Computed values

In experiments on Ba3MgNb2O9 (P-3m1), the density is 6.211 g/cm³ (perovskite, theoretical density from lattice constants). r2SCAN gives Ba3MgNb2O9 [P-3m1] a crystal density of 6.18 g cm⁻³, a formation energy with respect to competing phases of -58 meV atom⁻¹ and a cohesive energy E$_c$ of 6.30 eV atom⁻¹.

r2SCAN+rVV10 predicts that the (0001) facet of Hg$_2$La [P6/mmm] has a surface formation energy of 1.1 J/m2.